Computed values

1. bare Ge(100), with buckled dimers (p(2×2)), surface Ge atom (bonded to 3 Ge, and to N of the adsorbate; 0.6 Å below the adsorbate-free surface's top heavy atom) beside the adsorbed product of the step Hf(NMe2)3* → Hf(NMe2)2* + NMe2* (earlier: Hf(NMe2)4 dissociates at its bond to NMe2), coverage 0.78 per nm²: r2SCAN ΔSCF on r2SCAN+rVV10 geometries (remark: its lab check passed, but had no case like this; a 3p hole stands in for the 3d one; the product may have lower forms) Ge 3d5/2 BE (vs. E_vac of the adsorbate-free surface, one-point calibration to experiment) 34.32 eV, Ge 3d5/2 core-level shift with respect to the substrate line 0.52 eV, initial-state contribution to the Ge 3d5/2 core-level shift relative to the substrate peak 0.50 eV, final-state relaxation term in BE(Ge 3d5/2) − BE(substrate Ge 3d5/2) 0.02 eV